Calculated properties

| compound | space group | case | functional | distance from In to its nearest atom (in the bulk, charge 0) [Å] | Löwdin charge of In (in the bulk, charge 0) [e] | relaxation volume (in the bulk, charge 0) [Å³] |
|---|---|---|---|---|---|---|
| cubic gallium monophosphide | F-43m, #216 | In substituting for Ga at the P core of a 90° Shockley partial, Burgers vector 1/6⟨112⟩, line along ⟨110⟩, glide plane (111), core structure: glide set, with the double-period reconstruction, one defect per 15.4 Å of line | r²SCAN | 2.50 | 0.32 | 10.0 |